[MACE-MPA-0 (machine-learned potential)] erbium monosulfide in Fm-3m, no. 225, -1.2% [001] uniaxial strain (remark: not the ground state): energy relative to the unstrained cell = 2.104 meV/atom, uniaxial stress, positive in tension = -2.821 GPa
[Buckingham (force field)] anatase titanium dioxide, uniaxially strained by +2.4% along [001], zero transverse strain: energy relative to the unstrained cell = 4.106 meV/atom, uniaxial stress, positive in tension = 4.770 GPa